| crystal | space group | system | theory | near-Fermi-level density of states (DOS, window half-width ≈ 0.4 eV) [states/eV per atom] |
|---|---|---|---|---|
| Ca2Pt3NiGe4 | P-4m2 | neutral Ni-on-Pt antisite (5-fold site), 30-atom cell | v2-sregTM | 0.510 |